DFT results

* (100)-oriented Si₀.₅Ge₀.₅ with a 2×1 surface whose dimer atoms each carry one F, etch step F2(g) → F (on a further Si) + F (on the site's own Si and its neighbour Ge), with the surface's Si-Ge parted (the first reaction of F2 near the Si-Si back bond of (*Ge)(*GeF)(*Si)SiF), at a site with one Si that starts bonded to F at 1.59, Si at 2.35, Ge at 2.39 and Ge at 2.47 Å, 1.22 nm² cell: RPBE//r2SCAN+rVV10 (remark: r2SCAN+rVV10 missed its lab check on barriers; another bond may react more easily; one random arrangement of the alloy; the saddle may be that of another motion) activation barrier (from the adsorbed state) -0.13 eV, transition-state energy (relative to the separated reactants) 0.13 eV, reverse barrier 6.02 eV, overall barrier (largest rise from any state to a later one) 0.26 eV
* amorphous HfO2 with 6.7 F per nm², surface Hf atom (bonded to 5 F and O; 1.8 Å below the surface's top heavy atom): r2SCAN ΔSCF on r2SCAN+rVV10 geometries (remark: its lab check passed, but had no case like this; one small patch, and a learned potential made the glass; the surface is metastable, as it has a lower form; its calibration, in a metal, may not carry over; less sure for a transition metal in a compound) core-level Hf 4f7/2 binding energy (from the vacuum level, calibrated to one measured line) 23.44 eV
* t-Hf₀.₂₅Zr₀.₇₅O₂:Ba (P42/nmc) with 6.25% Ba on the cation sublattice and 3.12% charge-compensating V_O on the O sublattice, relaxed lattice parameters and positions (zero stress), one Zr₂₃Hf₇Ba₂O₆₂ SQS, no configurational averaging: HSE06 (remark: not checked against measurements; the tetragonal cell is distorted, and is tetragonal only on average) calculated band gap (counting any defect levels) 5.63 eV
* the reaction Ru(C6H6)(tmm)(g) + H2(g) → Ru(s) + C6H6(g) + 2 C2H4(g), tmm: trimethylenemethane: ωB97M-V with measured sublimation enthalpies (remark: this method missed its lab check) reaction enthalpy at 298 K -1.64 eV